Compound  Space group  Theory  Mean electron mass [m_e]  observed
bismuth zinc platinum oxide Bi2ZnPtO6  P2_1/c  r2SCAN  0.79  -
lithium thallium uranium selenide LiTl2USe4  P2/m  r2SCAN+rVV10  4.60  -
rubidium titanium bromide Rb2TiBr5  Pmmm  r2SCAN+U+rVV10  11.00  -
thallium vanadium bromide Tl2VBr4  Pbam  r2SCAN+U+rVV10  0.52  -
Rb2ZrSe3  Cmcm  r2SCAN+rVV10  0.71  -
barium niobium oxide Ba2Nb2O7  C2/m  r2SCAN  0.82  -
YCu2InO4  P-3m1  r2SCAN  0.54  -
AgHgS  C2/m  r2SCAN+rVV10  0.32  -
IO6Rb2Y  R-3m  r2SCAN  1.10  -
AlCsO8Se2  C2/m  r2SCAN  0.63  -
CaMg3O12Si4  C2  r2SCAN  0.47  -
magnesium thorium nitride MgThN2  Pnma  r2SCAN  0.58  -
CuF6Ge  P-1  r2SCAN  26.00  -
C11H15N3O3  P2_1  r2SCAN+rVV10  11.00  -
aluminum chromium sulfide AlCrS3  Pnma  r2SCAN  2.10  -
Ga2AlTe3  C2/m  r2SCAN+rVV10  0.32  -
K4La3InO8  R-3m  r2SCAN  0.42  -
YScSi4CN6  P63mc  r2SCAN  1.20  -
potassium silver hydride K3AgH4  Imm2  r2SCAN  0.74  -
Ba2CdF2S2  P-4m2  r2SCAN  0.42  -
ClFO7Pb2Se2Ti  P2_1  r2SCAN  2.30  -
lithium copper ruthenium oxide LiCu3Ru2O6  C2/m  r2SCAN  7.60  -
indium hafnium tantalum oxide InHfTaO6  P-31c  r2SCAN  0.84  -
Cu2MgO3  Pmmn  r2SCAN  4.20  -
CrV3(PO4)6  R3  r2SCAN+U  8.70  -
barium uranium nitride Ba3UN4  Fmm2  r2SCAN  4.80  -
lead cadmium oxide PbCd6O8  Fm-3m  r2SCAN  0.19  -
Mn(BF4)F  C2/c  r2SCAN+U  0.66  -
MgCdSe2  I-42d  r2SCAN+rVV10  0.18  -
6H-zinc selenide  -  r2SCAN  0.13  ZnSe (F-43m): electron mass = 0.16 m_e (zone-centre band edge, estimated for 0 K)
Cl2Ni5O12Se4  P-1  r2SCAN+U  20.00  -
BF3S2  C2/c  r2SCAN+rVV10  2.30  -